Simulation summary

CrZr₄N₅ [I4/m] | SevenNet-l3i5 (machine-learned potential) | volume: 12 Å³/atom
AlCu [Pm3̄m] | optB88-vdW | density of states within about 0.2 eV of the Fermi level: 0.339 states/eV per atom | mean Fermi velocity: 9.466 10⁵ m/s | elastic constant C11: 90.45 GPa | elastic constant C12: 127.2 GPa